First-principles data

[HSE06] ZnO, Rh atom occupying a Zn lattice site (Rh_Zn), charge +2, spin 1/2, about Cs symmetry, nucleus: Zn with 4 O at 1.94 to 2.00 Å, 3.4 Å from the atom with the most spin, mean of 2 alike: quadrupole coupling eQVzz/h of ⁶⁷Zn = 17.9 MHz, field-gradient asymmetry η = 0.14, net spin on the atom (in its Voronoi cell) = 0.010 electrons, net s spin on the atom (in its PAW sphere) = 0.001 electrons, net p spin on the atom (in its PAW sphere) = 0.004 electrons, net d spin on the atom (in its PAW sphere) = 0.005 electrons
[HSE06] InGaZnO4 (P2/m), N on O's site next to N on O's site, Ga and Zn ordered in rows, charge +2, spin 1, on the O site with 2 Ga and 2 Zn at a mean 1.99 Å and the O site with 3 In and 1 Zn at a mean 2.12 Å, about C1 symmetry, nucleus: Zn with 3 O at 1.96 to 2.00 Å and 1 N at 2.08 Å, 2.83 Å from the atom with the most spin (remark: the ground state is unsure): quadrupole coupling eQVzz/h of ⁶⁷Zn = 13.4 MHz, field-gradient asymmetry η = 0.49, net spin on the atom (in its Voronoi cell) = 0.051 electrons, net s spin on the atom (in its PAW sphere) = 0.014 electrons, net p spin on the atom (in its PAW sphere) = 0.020 electrons, net d spin on the atom (in its PAW sphere) = 0.014 electrons
[r2SCAN on HSE06 geometries] α-Al2O3 (R-3c), Zn on Al's site next to Zn on Al's site, charge 0, spin 1, about Ci symmetry, nucleus: Zn with 6 O at 1.91 to 2.16 Å, part of the defect, 1.98 Å from the atom with the most spin, mean of 2 alike (remark: HSE06, which gave the structure, may spread the hole too far; the sign means little, as η is near 1): quadrupole coupling eQVzz/h of ⁶⁷Zn = -9.40 MHz
[HSE06] Si, S–Zn complex (S_Si–Zn_Si), charge +1, spin 1/2, about Cs symmetry, nucleus: Zn with 3 Si at 2.34 to 2.41 Å and 1 S at 2.59 Å, part of the defect, 2.41 Å from the atom with the most spin (remark: probably depends on the cell's size; the sign means little, as η is near 1): quadrupole coupling eQVzz/h of ⁶⁷Zn = -39.0 MHz, field-gradient asymmetry η = 0.93
[HSE06] HfZrO4 (Pc), Zn on Hf's site, polar orthorhombic phase, Hf and Zr in alternate (001) planes, charge -1, spin 1/2, about C1 symmetry, nucleus: Zn with 6 O at 2.09 to 2.26 Å, part of the defect, 2.09 Å from the atom with the most spin (remark: this charge is never the stable one; the sign means little, as η is near 1): quadrupole coupling eQVzz/h of ⁶⁷Zn = -10.0 MHz, field-gradient asymmetry η = 0.93
[r2SCAN on HSE06 geometries] beta-Ga2O3 (C2/m), Zn on Ga's site next to Zn on Ga's site, charge -1, spin 1/2, on the Ga site with 4 O at a mean 1.84 Å and the Ga site with 4 O at a mean 1.84 Å, about Cs symmetry, nucleus: Zn with 4 O at 1.89 to 1.99 Å, part of the defect, 1.99 Å from the atom with the most spin, mean of 2 alike: quadrupole coupling eQVzz/h of ⁶⁷Zn = 20.5 MHz, net spin on the atom (in its Voronoi cell) = 0.013 electrons
[r2SCAN on HSE06 geometries] AlN, Zn–Zn complex (Zn_Al–Zn_Al), charge 0, spin 1, about Cs symmetry, nucleus: Zn with 4 N at 1.97 to 2.20 Å, part of the defect, 2.2 Å from the atom with the most spin (remark: sensitive to the k-mesh): quadrupole coupling eQVzz/h of ⁶⁷Zn = 50.5 MHz, net spin on the atom (in its Voronoi cell) = 0.058 electrons
[DD-PBE0 on HSE06 geometries] rutile SnO2 (P42/mnm, #136), N–Zn complex (N_O–Zn_Sn), charge +2, spin 1/2, about C1 symmetry, nucleus: Zn with 3 O at 1.86 to 1.91 Å and 1 N at 2.17 Å, part of the defect, 2.17 Å from the atom with the most spin: quadrupole coupling eQVzz/h of ⁶⁷Zn = 39.1 MHz, net spin on the atom (in its Voronoi cell) = 0.031 electrons